Task: estimate the r2SCAN+rVV10 result for SrNi2Sb2 [I4/mmm].
Answer: theoretical density 7.11 g/cm^3, energy above the convex hull of competing phases 11 meV/atom, cohesive energy 4.04 eV atom⁻¹ and DOS at the Fermi level 0.46 per eV per atom